r2SCAN+U gives Mn2MoCl6 (Pnnm) a net magnetization of 0.67 μB per atom.